| compound | symmetry | system | theory | lowest zone-centre optic mode frequency (negative when imaginary) [cm-1] |
|---|---|---|---|---|
| TaRuCo2 | P4/mmm | +1.2% uniaxial strain along [100] | r²SCAN | 143.5 |
| chromium niobium vanadium oxide Cr2NbVO8 | Pmmm, orthorhombic | - | PET-OMat-S (machine-learned potential) | -195.3 |
| MnAl4 intermetallic | I4/m, tetragonal | - | PBEsol | 196.6 |
| titanium nickel phosphide TiNi6P | P4/mmm, tetragonal | - | PBEsol | 137.5 |
| Fe3CoNi4 intermetallic | P4/mmm, tetragonal | - | EAM (force field) | 80.12 |
| Y3Pt2Ni3 | P-62m | - | SevenNet-0 (machine-learned potential) | 56.54 |
| vacancy-ordered double perovskite I6K2Sn | Fm-3m, cubic | - | PET-MAD-S 1.6 (machine-learned potential) | -36.00 |
| Ru2CoNiAl4 intermetallic | P4/mmm, tetragonal | - | MACE-MPA-0 (machine-learned potential) | 133.7 |